- Sc2HfIr2 (space group P-3m1), neutral Hf-on-Ir antisite, 45-atom cell: DFT (LDA) N(E) within ~0.4 eV of E_F 0.669 states/eV per atom